Calculations on an atomically thin sheet of Sb2SeTe2 (biaxial in-plane strain ε = +3.6%) with PBEsol yield a mean distance to the closest neighbouring atom of 2.969 angstrom, a thickness between the outermost atoms of 6.960 angstrom, a minimum first-shell coordination distance d_min of Te of 3.006 angstrom and a maximum first-shell Te–neighbour separation r_max of 3.161 angstrom. Calculations on Mo3Fe3Al2 (R-3m, No. 166) (fixed Mo3Fe3Ga2 cell) with PBEsol yield a mean distance to the closest neighbouring atom of 2.482 angstrom and a ⟨d_NN⟩ (Al site, 14-fold coordination) of 2.741 angstrom.